- Ir2PbGa2 in P63/mmc: DFT (PBEsol) lowest q = 0 optical phonon frequency ν_opt (minus sign if imaginary) 51.68 1/cm
- monoclinic C2N2O6S2 in C2/c, external pressure of 3 GPa: rVV10 lowest q = 0 optical phonon frequency ν_opt (minus sign if imaginary) 68.79 1/cm
- trigonal Ni5AuIn9 in P31m: DFT (PBEsol) lowest q = 0 optical phonon frequency ν_opt (minus sign if imaginary) 47.53 1/cm
- In4Al2NAs5 in Pm: MACE-MPA-0 (machine-learned potential) lowest q = 0 optical phonon frequency ν_opt (minus sign if imaginary) 44.58 1/cm
- tetragonal MgNi6Ga in P4/mmm: DFT (PBEsol) lowest q = 0 optical phonon frequency ν_opt (minus sign if imaginary) 140.7 1/cm
- Ti5Al3 in Cmmm: EAM (force field) lowest q = 0 optical phonon frequency ν_opt (minus sign if imaginary) 92.04 1/cm
- rhombohedral CdSc2S4 in R-3m: PET-MAD-S 1.6+D3(BJ) (machine-learned potential) lowest q = 0 optical phonon frequency ν_opt (minus sign if imaginary) 57.71 1/cm
- MgCu2-type PuAl2: DFT (PBEsol) (remark: not the ground state) lowest q = 0 optical phonon frequency ν_opt (minus sign if imaginary) 56.45 1/cm
- V2NiRh in Cmcm: MACE-MPA-0 (machine-learned potential) lowest q = 0 optical phonon frequency ν_opt (minus sign if imaginary) -64.12 1/cm
- La3AsS3 in P21/m: PET-MAD-S 1.6 (machine-learned potential) lowest q = 0 optical phonon frequency ν_opt (minus sign if imaginary) 33.73 1/cm
- tetragonal Ta3PdNi2 in P4/mmm: HSE06 hybrid DFT lowest q = 0 optical phonon frequency ν_opt (minus sign if imaginary) 74.22 1/cm
- monoclinic Zn2Cd3SeTe4 in Cm: PET-MAD-S 1.6 (machine-learned potential) lowest q = 0 optical phonon frequency ν_opt (minus sign if imaginary) 33.57 1/cm